Calculations on GeSi3 (11-20) (P3m1) (5.8 Å thick hydrogen-passivated film) with GGA-PBEsol yield a slab thickness between the outermost non-H nuclei of 3.882 Å and a shortest distance between non-H atoms of 2.345 Å.